First-principles data

* scheelite-type potassium periodate, hole carriers: r2SCAN + spin-orbit coupling (remark: The holes are so heavy that they may hop rather than move in bands, which the calculation assumes) Seebeck coefficient (1e+18 cm⁻³ doping, 900 K) 937 uV/K, Seebeck coefficient (1e+19 cm⁻³ doping, 900 K) 739 uV/K, Seebeck coefficient (1e+20 cm⁻³ doping, 900 K) 541 uV/K, Seebeck coefficient (1e+21 cm⁻³ doping, 900 K) 342 uV/K
* Tl2HgSnSe4 in I-42m, hole carriers: r2SCAN + spin-orbit coupling (remark: The undoped crystal's own electrons and holes change the coefficient by 10 μV/K or more up to 10¹⁹ per cm³ at 900 K, and the second set's often at heavier doping and lower temperature too. Those values hang on the gap, and on giving electrons and holes the same relaxation time. r2SCAN usually makes a gap too narrow. HSE06 gives these bands a gap of 0.91 eV) Seebeck coefficient (1e+18 cm⁻³ doping, 900 K) 171 uV/K, Seebeck coefficient (1e+19 cm⁻³ doping, 900 K) 356 uV/K, Seebeck coefficient (1e+20 cm⁻³ doping, 900 K) 180 uV/K, Seebeck coefficient (1e+21 cm⁻³ doping, 900 K) 56 uV/K